DFT results

Formula & Space group & Functional & Remark & Magnetic moment [μB per atom] \\
\hline
Ba2BiF & #62 & r2SCAN meta-GGA & - & 0.00 \\
NiPdPt2O6 & #71 & r2SCAN+U & the magnetic order is undecided & 0.10 \\
YbLuCd2 & #225 & r2SCAN meta-GGA & - & 0.00 \\
LiNbO3 (lithium metaniobate) & #8 & r2SCAN meta-GGA & - & 0.00 \\
CeNi3In2 & #191 & DFT (PBE) & - & 0.06 \\
FeGaIrO6 & Cmmm & r2SCAN+U & - & 0.33 \\
K2NaSbS3 & #9 & r2SCAN meta-GGA & - & 0.00 \\
ZrMn2Si2 & #139 & r2SCAN meta-GGA & - & 0.89 \\
CsHg3Cl6 & I4/mmm & r2SCAN+rVV10 & the magnetic order is undecided & 0.03 \\
Ti3Ag2 & #139 & r2SCAN meta-GGA & - & 0.00 \\
InAlPoTe4 & #82 & r2SCAN+rVV10 & - & 0.00 \\
CsMn4AlAs4 & #119 & r2SCAN+rVV10 & - & 0.00 \\